Calculated properties

At the DFT-r2SCAN level, a Zn atom (neighbours O at 1.97, 2.00 and 2.02 Å; nearest metal Zn at 2.72 Å; 1.91 Å from the defect) with the most spin in its sphere at an O vacancy with one H 2.1 Å away (charge 0; as H on metal; the missing O was bonded to 4 Zn; the metals nearest to the vacant site are Zn at 1.9 Å, Zn at 2.0 Å, Zn at 2.1 Å, Zn at 2.4 Å and Zn at 2.7 Å) in indium zinc oxide (amorphous, 1 In per 5 Zn) (remark: not checked against measurements; a learned potential made the glass; it may ionize in a larger cell; the isotropic part lacks core polarization; this form is never the stable one in HSE06) shows an isotropic part of the ⁶⁷Zn hyperfine interaction of 302 MHz, a ⁶⁷Zn hyperfine coupling A<sub>xx</sub> (smallest-magnitude principal value) of 293 MHz, a ⁶⁷Zn hyperfine principal value (intermediate in magnitude) of 294 MHz and a ⁶⁷Zn hyperfine principal value (largest in magnitude) of 317 MHz.

According to PBEsol at r2SCAN's lattice, interstitial N in zinc-blende GaAs [F-43m] (charge -1, Cs symmetry) has a length of the N–As bond at the defect center in a supercell of 64 lattice sites with single-k-point sampling of 1.855 angstrom.

At the HSE06 on r2SCAN geometries level, an O atom (bonded to 2 In and 1 Ga at 1.80 to 2.18 Å) in indium gallium oxide (amorphous, 1 In per 1 Ga) (undefected host, quenched structure no. 6) (remark: such values missed their lab check; a learned potential made the glass) shows a C_Q (e²qQ/h) of ¹⁷O of 5.67 MHz.

According to r2SCAN on HSE06 geometries, an Os-for-Sn substitution in rutile SnO<sub>2</sub> [P4<sub>2</sub>/mnm] (charge +3, spin 1/2, about D2h symmetry, nucleus: Sn with 6 O at 2.03 to 2.23 Å, 3.8 Å from the atom with the most spin, mean of 4 alike) (remark: the isotropic part lacks core polarization) has an a<sub>iso</sub>(¹¹⁹Sn) of -21.0 MHz and an anisotropic ¹¹⁹Sn hyperfine coupling constant b (A∥ = a + 2b) of -3.66 MHz.